{"formula": "a-SiO₂ slab with 4.1 surface OH per nm²", "case": "HfCl4 adsorbed on a full inhibitor layer of benzoic acid (bound by PhCOOH + OH* → C7H5O2* + H2O; 3.4 per nm²), 1.45 nm² supercell", "xc": "r²SCAN+rVV10", "remark": "not checked against measurements; one patch of a glass that a learned potential made; the slab has a lower form", "molecular ΔE_ads (negative for binding) [eV]": -1.02}
{"formula": "amorphous HfO2 with 6.7 OH per nm²", "case": "Hf(NO3)4 adsorbed on a full inhibitor layer of acetic acid (bound by AcOH + OH* → C2H3O2* + H2O; 6.7 per nm²), less one molecule per cell,, 1.19 nm² cell", "xc": "transition-state theory on optB88-vdW//r²SCAN+rVV10", "remark": "not checked against measurements; one patch of a glass that a learned potential made; with estimated vibrations", "Arrhenius activation energy for molecular desorption (250 °C) [eV]": 1.55, "log10 of the molecular desorption rate constant in s⁻¹ at 150 °C": 2.2, "log10 of the molecular desorption rate constant in s⁻¹ at 250 °C": 5.8, "log10 of the molecular desorption rate constant in s⁻¹ at 350 °C": 8.2}
{"formula": "amorphous MoO3 with 4.1 OH per nm² (a model of molybdenum's native oxide)", "case": "reaction Ru(EtCp)2 → C14H17Ru* + H* (by C-H scission; Ru(EtCp)2 = bis(ethylcyclopentadienyl)ruthenium) at a full inhibitor layer of bis(dimethylamino)dimethylsilane (bound by SiMe2(NMe2)2 + H* → SiC4H12N* + C2H7N; 2.0 per nm²), 1.46 nm² cell", "xc": "rev-vdW-DF2//r²SCAN+rVV10", "remark": "not checked against measurements; its electronic state is in doubt; one patch of a glass that a learned potential made", "reaction energy with the products still adsorbed, referenced to the separated reactants [eV]": -0.10}
{"formula": "clean Cu(100)", "case": "reaction Hf(NMe2)4 → C8H23HfN4* + H* (by C-H scission; Hf(NMe2)4 = tetrakis(dimethylamido)hafnium) at a full inhibitor layer of butanethiol (bound by BuSH → C4H9S* + ½ H2; 5.9 per nm²), 1.01 nm² supercell", "xc": "r²SCAN+rVV10", "remark": "not checked against measurements; a surface atom is drawn up, over an unknown barrier; from a constrained structure, not a true saddle", "TS energy relative to separated reactants [eV]": 3.56, "ΔE‡ (from the adsorbed state) [eV]": 4.27}